DFT results

## GaAs, hydrogen–tin complex (H_i–Sn_Ga), charge +1, spin 1/2, about C3v symmetry, nucleus: As with 4 Ga at 2.45 Å, 6.22 Å from the atom with the most spin, mean of 3 alike
DFT-HSE06 results
remark: this charge is never the stable one; the isotropic part lacks core polarization; in a test radical the isotropic part was over 25% off the all-electron value
A_iso(⁷⁵As): 20.3 MHz
axial component T of the As-75 hyperfine tensor (A∥ = a_iso + 2T): 6.94 MHz